BEEF-vdW on rescaled rev-vdW-DF2 geometries predicts that Rh in place of one Al atom 5.3 Å below the Al-terminated Al3Ta(110) surface (remark: the same calculation in rev-vdW-DF2 missed its lab check on pure metals) has a substitution energy (Rh taken from solid Rh, Al returned to solid Al) of -0.18 eV.
r2SCAN+rVV10 on rescaled rev-vdW-DF2 geometries gives Co/Si-terminated CoSi2(110) with one Si atom 3.8 Å below the surface replaced by Hf (remark: the same calculation in rev-vdW-DF2 missed its lab check on pure metals) a substitution energy (Hf taken from solid Hf, Si returned to solid Si) of 0.50 eV.
RPBE on rescaled rev-vdW-DF2 geometries predicts that the δ-Ni2Si(100) slab in which one Ni atom 3.8 Å below the Ni-terminated surface is replaced by H (axis setting b < a < c, H sits beside the vacancy centre, formation of the vacancy included) (remark: the same calculation in rev-vdW-DF2 missed its lab check on pure metals; the clean slab may be magnetic) has a substitution energy (H taken from gaseous ½ H2, Ni returned to ferromagnetic solid Ni) of 1.87 eV.
rev-vdW-DF2 predicts that Sn in place of one Ni atom 4.3 Å below the Al-terminated NiAl(100) surface (remark: this method missed its lab check on pure metals; the clean slab may be magnetic) has a substitution energy (Sn taken from solid α-Sn, Ni returned to ferromagnetic solid Ni) of 3.52 eV.
r2SCAN+rVV10 on rescaled rev-vdW-DF2 geometries gives Hf in place of one Si atom in the top plane of the Ni/Si-terminated NiSi(010) surface (axes b < a < c) (remark: the same calculation in rev-vdW-DF2 missed its lab check on pure metals) a substitution energy (Hf taken from solid Hf, Si returned to solid Si) of -0.23 eV and a segregation energy (from the like site 5.0 Å deep, negative if this site is favored) of -1.05 eV.
rev-vdW-DF2 gives niobium incorporated substitutionally at one site in the highest atomic plane of the stepped molybdenum (321) surface (remark: this method missed its lab check on pure metals) a substitution energy (Nb taken from solid Nb, Mo returned to solid Mo) of -0.44 eV and a segregation energy (from the like site 4.0 Å deep, negative if this site is favored) of -0.08 eV.
PBEsol on r2SCAN geometries predicts that bismuth in place of an tungsten atom in amorphous Ni55W45 (mean across local environments, one per site) (remark: not checked against measurements; a learned potential made the glass; only 1 site gave a value) has a substitution energy (against bulk Bi and bulk W) of 1.85 eV.
RPBE on r2SCAN geometries gives palladium in place of an titanium atom in amorphous Ti42Si8N50 (mean across local environments, one per site) (remark: not checked against measurements; a learned potential made the glass) a substitution energy (against bulk Pd and bulk Ti) of 2.47 eV.
BEEF-vdW on rescaled rev-vdW-DF2 geometries gives Sb in place of one Ru atom in the top plane of the Ru(10-11) surface (remark: the same calculation in rev-vdW-DF2 missed its lab check on pure metals) a substitution energy (Sb taken from gaseous SbH3 minus 3/2 H2, Ru returned to solid Ru) of -3.28 eV and a segregation energy (from the like site 4.4 Å deep, negative if this site is favored) of -2.71 eV.
rev-vdW-DF2 predicts that Hf in place of one Ta atom 0.9 Å below the N-terminated ε-TaN(10-11) surface (remark: this method missed its lab check on pure metals) has a substitution energy (Hf taken from solid Hf, Ta returned to solid Ta) of -0.96 eV and a segregation energy (from the like site 3.3 Å deep, negative if this site is favored) of -0.29 eV.
RPBE on rescaled rev-vdW-DF2 geometries predicts that a single Rh-for-Si substitution 2.8 Å deep in the Si/Ti-terminated C54-TiSi2(131) slab (indices refer to a cell with a < b < c) (remark: the same calculation in rev-vdW-DF2 missed its lab check on pure metals) has a substitution energy (Rh taken from solid Rh, Si returned to solid Si) of 0.32 eV and a segregation energy (from the like site 4.6 Å deep, negative if this site is favored) of -0.58 eV.
BEEF-vdW on rescaled rev-vdW-DF2 geometries gives Ir_Rh in Rh(110) (site depth 1.2 Å) (remark: the same calculation in rev-vdW-DF2 missed its lab check on pure metals) a substitution energy (Ir taken from solid Ir, Rh returned to solid Rh) of -0.07 eV and a segregation energy (from the like site 5.2 Å deep, negative if this site is favored) of -0.03 eV.